Simulation summary

compound  case  functional  remark  ¹¹⁵In quadrupolar coupling constant C_Q [MHz]
amorphous mixed oxide of indium, gallium and zinc in the atomic proportions 5:1:6  In atom (bonded to 5 O; 3.29 Å from the defect) at an O vacancy holding one H (charge +1; as H on metal; the missing O was bonded to 3 In; nearest metals In at 2.1 Å, In at 2.3 Å, In at 2.6 Å, In at 2.9 Å and In at 3.3 Å)  LAK on r²SCAN geometries  such values missed their lab check, which had only other elements; a learned potential made the glass  -121